DFT results

| crystal | symmetry | case | method | remark | result |
|---|---|---|---|---|---|
| ilmenite-type LiNbO3 | - | Se_Nb, 1 in 8 | DD-r²SCANH | - | calculated E_gap (HOMO-LUMO) 2.541 eV; net spin magnetisation per cell 1 μB; largest atomic spin magnetic moment 0.166 μB |
| W2Fe3Si | P63/mmc | (10-10) surface, 12.2 Å film | DFT-HSE06 | doubtful: it includes the strain energy of another functional's geometry | specific surface energy 3.16 J m-2 |
| MgSnO2 | Fmm2, #42 | neutral V_Sn (site 2 of 2), 36-atom cell | SCAN0 | - | calculated E_gap (HOMO-LUMO) 2.083 eV; net spin magnetisation per cell 2 μB; largest atomic spin magnetic moment 0.261 μB |
| 2H-Ag | - | - | optPBE-vdW | - | density of states N(E) averaged over approximately EF ± 0.4 eV 0.275 states/eV per atom |
| BaMgPt2In | I-4m2 | Ge substituting for In, 1 in 5 | DFT-r2SCAN | - | density of states N(E) averaged over approximately EF ± 0.4 eV 0.460 states/eV per atom |
| BaIrNiAs2 | I-4m2 | (100) surface, 10.0 Å film | r²SCAN+rVV10 | - | density of states N(E) averaged over approximately EF ± 0.2 eV 0.616 states/eV per atom |
| LaYBC2 | I4mm | neutral La vacancy, 25-atom cell, from the pure elements | SCAN+rVV10 | doubtful: it includes the strain energy of another functional's geometry | E_f 3.24 eV |
| W3Ta2MoAl2 | Pm, #6 | - | PET-OMAD-S (machine-learned potential) | - | transverse sound velocity vt of the polycrystalline aggregate 2.753 km s⁻¹; elastic Debye temperature θD 364.9 K |
| MgNbCo2 | - | (110) film, about 11 Å thick, with Ga for the outermost Mg | DFT-r2SCAN | - | density of states N(E) averaged over approximately EF ± 0.2 eV 0.539 states/eV per atom; degree of spin polarisation around EF 38.09 %; largest atomic spin magnetic moment 1.470 μB |
| Ti10Ge3Si3 | P-62m | Ni substituting for Si, 1 in 6 | DFT-PBEsol | - | substitutional energy 1.82 eV |
| 2H-BaNiO3 | - | Rh_Ni, 1 in 6 | DFT-r2SCAN | - | calculated maximum gap around the Fermi energy 0.748 eV; calculated E_gap (HOMO-LUMO) 0.364 eV |
| BaRhIn2 | Cmcm, #63 | (001) surface plane, 16.0 Å film | DFT-r2SCAN | - | specific surface energy 0.85 J m-2 |
| Ag3InTiSe4 | P-43m, #215 | - | WC | doubtful: it includes the strain energy of another functional's geometry | E_form -0.40 eV per atom |
| CoPt2Ni2 | R3m, #160 | (11-20) surface plane, 6.6 Å film | DFT-PBEsol | - | nearest-neighbor distance averaged over all atoms 2.414 Å; slab thickness between the outermost nuclei 5.349 Å; shortest nearest-neighbor distance 2.301 Å |
| Ti3Pd3Ge2Si | P-62m, #189 | (10-10) surface plane, 17.0 Å film | DFT-HSE06 | - | workfunction 3.63 eV |
| Ga3AlP2As2 | P-4m2, #115 | Zn_Al, 1 in 4 | DFT-HSE06 | - | calculated maximum gap around the Fermi energy 1.984 eV; calculated E_gap (HOMO-LUMO) 0.000 eV |
| Sr3Ag8Sn | Cm, #8 | neutral V_Ag (site 1 of 4), 36-atom cell | DFT-HSE06 | - | density of states N(E) averaged over approximately EF ± 0.4 eV 0.336 states/eV per atom |
| SnC3Si12 | Fmm2, #42 | - | DFT-r2SCAN | doubtful: the gap is so narrow that the bands may be crossed or inverted | calculated energy band gap 0.09 eV |
| K2TiO3 | Cmcm, #63 | Hf_Ti, 1 in 6 | vdW-DF2 | - | calculated maximum gap around the Fermi energy 3.607 eV; calculated E_gap (HOMO-LUMO) 3.607 eV |
| HfZr3Se8 | R-3m, #166 | 2D form, 3 layers | rVV10 | - | electron affinity (EA) 5.38 eV |
| MnPdO4 | P-1, #2 | - | DFT-r2SCAN | - | largest atomic spin magnetic moment 2.520 μB |
| Ge3Si2C | P3m1 | Al substituting for Si (site 1 of 2), 1 in 18 | DFT-HSE06 | - | density of states N(E) averaged over approximately EF ± 0.4 eV 0.052 states/eV per atom |
| HfIrCoAl | F-43m, #216 | (110) surface plane, 4.3 Å film | PET-OMat-S (machine-learned potential) | - | specific surface energy 1.75 J m-2 |
| GeP | R-3m, #166 | 2D form, 4 layers | optB86b-vdW | - | electron affinity (EA) 4.95 eV |